Within MACE-MPA-0+D3(BJ) (machine-learned potential), AgNCO (space group Cmcm) (+0.8% biaxial strain in the (010) plane) is found to have an energy relative to the unstrained cell of 0.187 meV/atom and a mean in-plane stress, positive in tension of 0.232 GPa.
Within r²SCAN, the cesium potassium beryllium bromide CsKBe2Br6 (space group Cm) ((100)-plane biaxial strain: +0.75%) is found to have an energy relative to the unstrained cell of 0.411 meV/atom and a mean in-plane stress, positive in tension of 0.263 GPa.
Within MS0, the scandium indium nitride Sc2InN3 (space group Immm) (+2% axial strain in the [100] direction) is found to have an energy relative to the unstrained cell of 4.786 meV/atom and a uniaxial stress, positive in tension of 6.998 GPa.
Zn2Hg4Se5Te (space group P3m1) (+3% equibiaxial strain in (10-10), other strain components zero) was studied in Stillinger-Weber (force field), where its energy relative to the unstrained cell equals 17.95 meV/atom and its mean in-plane stress, positive in tension equals 3.392 GPa.
Within HSE06+D3(BJ), Hf2SnS4TeSe (space group Cm) (shear strain of +3.38% between the [100] and [010] directions) is found to have an energy relative to the unstrained cell of 1.398 meV/atom and a shear stress of 0.548 GPa.
Sn3Si5GeC3 (space group Cm) ((001)-plane biaxial strain: +1.5%) was studied in vdW-DF2, where its energy relative to the unstrained cell equals 5.075 meV/atom and its mean in-plane stress, positive in tension equals 2.728 GPa.
Within r²SCAN, LiScSn2O6 (space group R3) (-1.2% uniaxial strain along [0001]) is found to have an energy relative to the unstrained cell of 1.014 meV/atom and a uniaxial stress, positive in tension of -2.344 GPa.
Within rVV10, ZrSe2I2 (space group C2/m) ((001)-plane biaxial strain: +2%) is found to have an energy relative to the unstrained cell of 5.124 meV/atom and a mean in-plane stress, positive in tension of 1.214 GPa.
Cu2Ga2STe3 (space group C2) (+2% biaxial strain in the (001) plane) was studied in PET-MAD-S 1.6 (machine-learned potential), where its energy relative to the unstrained cell equals 5.479 meV/atom and its mean in-plane stress, positive in tension equals 1.739 GPa.
the zinc indium selenide ZnIn2Se4 (space group P-42m) ((001)-plane biaxial strain: -1%) was studied in GGA-PBEsol, where its energy relative to the unstrained cell equals 0.850 meV/atom and its mean in-plane stress, positive in tension equals -0.522 GPa.
Within vdW-DF2, Ga4TeS3 (space group P3m1) ((0001)-plane biaxial strain: -2.25%) is found to have an energy relative to the unstrained cell of 8.429 meV/atom and a mean in-plane stress, positive in tension of -2.237 GPa.
Ga4B2As3Sb3 (space group P3m1) (+1% biaxial strain in the (0001) plane) was studied in r²SCAN, where its energy relative to the unstrained cell equals 1.954 meV/atom and its mean in-plane stress, positive in tension equals 1.369 GPa.